First-principles data

1. CrCo$_2$ (Cmcm, no. 63), +2% (001) biaxial strain: r2SCAN longest Cr bond length in the first coordination shell 2.524 Å, relative change in the (001) interplanar spacing -1.200 %
2. MgZn$_5$S$_6$ (C222, no. 21), [001] axis strained uniaxially by -2%: PET-OMAD-S+D3(BJ) (machine-learned potential) energy difference ΔE with respect to the unstrained lattice 1.079 meV atom⁻¹, uniaxial stress (tension positive) -0.898 GPa
3. Ba2Ga3Al4Ge (P-4m2), +1.5% biaxial strain in the (001) plane: PET-MAD-S 1.6 (machine-learned potential) energy difference ΔE with respect to the unstrained lattice 2.948 meV atom⁻¹, average in-plane normal stress (+ tensile, − compressive) 1.357 GPa
4. ferruccite (sodium tetrafluoroborate), [001] axis strained uniaxially by +1.2%: PBEsol energy difference ΔE with respect to the unstrained lattice 0.048 meV atom⁻¹, uniaxial stress (tension positive) 0.675 GPa